At the PET-MAD level, the (001) face of Ag3Mg2Ba (I4/mmm) shows an energy of the NH3 dissociation transition state, optimised and evaluated with a machine-learned interatomic potential of 0.12 eV, a non-dissociative NH3 adsorption energy for structures optimised and evaluated with a machine-learning interatomic potential of -0.52 eV and a machine-learned force field (MLFF) energy of side-by-side NH3 dissociation products at MLFF-optimized geometries of -1.50 eV.